Computed values

According to PBE+U, CrO₅Sr₃ (space group I4/mcm) has a largest local spin magnetic moment μ_spin of 1.930 μB.
At the PBE level, CdO₃Si (space group C2/m) ((100) biaxial strain, ε∥ = -4.5%, ε⊥ = 0) shows an average nearest-neighbor distance ⟨dNN⟩ of 1.727 Å, a shortest Cd nearest-neighbour distance of 2.135 Å and a longest center-to-vertex distance in the Cd coordination polyhedron of 2.740 Å.
According to GFN1-xTB (tight binding), Al4SbAs3 (space group P-43m) (+2.25% biaxial strain in the (001) plane) has a strain energy per atom of 4.605 meV per atom and a mean in-plane normal stress in the tension-positive convention of 1.381 GPa.
At the MACE-MPA-0 (machine-learned potential) level, Ge₂Si₄Ta₂W (space group C2) (remark: without LO-TO splitting) shows a highest phonon wavenumber at q = 0 (without LO–TO splitting) of 357 cm-1.
According to PBEsol, O₆PbRu₂Sn (space group P4/mmm) (pressure: 4 GPa) has a mean atomic volume of 12 Å^3/atom.
At the vdW-DF-cx level, GeIn3SbS7 (space group P3m1) shows a conduction-band effective mass of 0.40 mₑ.
At the PET-OMat-S (machine-learned potential) level, Fe₃PdPt₃ (space group R3) (remark: without LO-TO splitting) shows a highest phonon wavenumber at q = 0 (without LO–TO splitting) of 204 cm-1.
According to PBEsol, IrMnSi (space group Pnma) has a magnetic moment of 1.1 μB per atom.